- α-cristobalite SiO₂(101) with a single-silanol density of 4.9 nm⁻², band of the antisymmetric C-H stretch of CH3 bonded to Ga (4 modes per cell) at the reacting site after the step Hf-O-H* + GaMe3 → Hf-O-GaMe2* + CH4 (earlier: HfCl4 binds at O-H and loses Cl as HCl, then H2O replaces the grafted group's Cl with OH, releasing HCl (three times)), 1.6 nm² cell: r²SCAN+rVV10 (remark: not checked against measurements; the product may have lower forms) infrared intensity (per cell, field normal to the surface) 11 km/mol